Calculated properties

| crystal | symmetry | case | functional | 600 K Seebeck coefficient when doped to 1e+18 carriers per cubic centimeter [μV K⁻¹] | 600 K Seebeck coefficient when doped to 1e+19 carriers per cubic centimeter [μV K⁻¹] | 600 K Seebeck coefficient when doped to 1e+20 carriers per cubic centimeter [μV K⁻¹] | 600 K Seebeck coefficient when doped to 1e+21 carriers per cubic centimeter [μV K⁻¹] |
|---|---|---|---|---|---|---|---|
| SrMg$_{3}$Si$_{2}$ (strontium magnesium silicide) | No. 12 | n-type carriers | HSE06 + SOC | 25 | 26 | 27 | 46 |
| clinopyroxene CaMgGe$_{2}$O$_{6}$ | - | free holes | HSE06 + SOC | 743 | 545 | 347 | 155 |
| MgCd$_{4}$S$_{5}$ (magnesium cadmium sulfide) | No. 160 | free holes | r²SCAN + SOC | 653 | 455 | 261 | 113 |
| Li(NH$_{3}$)I | No. 36 | free holes | r²SCAN + SOC | 723 | 525 | 329 | 151 |